Calculated properties

Crystal  Symmetry  Case  Functional  Result
AlB₃As₄  R3m, #160  +3% uniaxial strain along [1-100], other dimensions held  GFN1-xTB (tight binding)  density of states within about 0.2 eV of the Fermi level 0.030 states/eV per atom; energy relative to the unstrained cell 8.708 meV/atom; uniaxial stress, positive in tension 6.124 GPa
Ag₅ScAs  P4/mmm, #123  -  HSE06  density of states within about 0.2 eV of the Fermi level 0.358 states/eV per atom
RhLaMg₂  Cmcm, #63  -  LDA (VWN)  density of states within about 0.2 eV of the Fermi level 0.640 states/eV per atom
Pd₂Nb  Immm, #71  -  LDA  density of states within about 0.2 eV of the Fermi level 0.629 states/eV per atom; mean Fermi velocity 5.394 10⁵ m/s
W₇Hf₂  P-3m1, #164  -  MVS  density of states within about 0.2 eV of the Fermi level 0.683 states/eV per atom
Ag5PdSn2  R3m  -  HSE06  density of states within about 0.2 eV of the Fermi level 0.240 states/eV per atom
Nb3Au2  I4/mmm  +3% uniaxial strain along [001]  vdW-DF2  density of states within about 0.2 eV of the Fermi level 0.755 states/eV per atom
CoCdO₂  P4/mmm, #123  -  r²SCAN  density of states within about 0.2 eV of the Fermi level 0.219 states/eV per atom; mean Fermi velocity 1.982 10⁵ m/s; spin polarisation near the Fermi level -90.01 %; shear modulus (Hill average) 61.21 GPa; Young's modulus (Hill average) 163.2 GPa; elastic constant C11 281.3 GPa